Calculated properties

Within PBEsol, YInGa2O6 [Cm] is found to have a mean electron effective mass of 0.25 electron masses.
ZrTiO₄ [P2₁/m] was studied in PBEsol, where its mean electron effective mass equals 1.24 electron masses.
SnGeS₃Se [P1] was studied in optB86b-vdW, where its mean electron effective mass equals 0.34 electron masses.
Within PBEsol, Mg₂GeO₄ [P3̄m1] is found to have a mean electron effective mass of 0.36 electron masses.
Within PBEsol, CaPbZrTiO₆ [Pm] (remark: doubtful) is found to have a mean electron effective mass of 0.97 electron masses.
Sn4S7Se [P3m1] (+4.5% uniaxial strain along [0001]) was studied in PBE+D3(BJ), where its mean electron effective mass equals 0.39 electron masses.
Within GLLB-SC, GaAl₃As₄ [Cm] (shear strain of +4.5% between the [001] and [010] directions) is found to have a mean electron effective mass of 0.16 electron masses.
CdZnGa₄O₈ [F4̄3m] was studied in MS2, where its mean electron effective mass equals 0.21 electron masses.
Within PBEsol, rhombohedral LaAlO3 [R-3c] (at 3 GPa) is found to have a mean electron effective mass of 0.74 electron masses.
Within PBE, GaCu₂InO₄ [P3̄m1] is found to have a mean electron effective mass of 0.45 electron masses.
ZnMnS₂ [R3m] (same cell size and shape as CdMnS₂) was studied in LDA, where its mean electron effective mass equals 0.11 electron masses.
SnSiO₄ [F4̄3m] was studied in LDA, where its mean electron effective mass equals 0.48 electron masses.
ScInGa2O6 [R3] was studied in PBE, where its mean electron effective mass equals 0.29 electron masses.
Within PBE, zinc-blende ZnS (under biaxial strain of -1.2% in the (001) plane) is found to have a mean electron effective mass of 0.17 electron masses. Experimentally, unstrained ZnS (zincblende, F-43m) has an electron mass of 0.34 m_e (average mass at zone centre).
Within PBE, LiMnPO₄ [Pnma] (under biaxial strain of -2.4% in the (001) plane) (remark: doubtful) is found to have a mean electron effective mass of 4.20 electron masses.
Ba₃ZrHf₂O₉ [P3̄m1] was studied in PBEsol, where its mean electron effective mass equals 0.48 electron masses.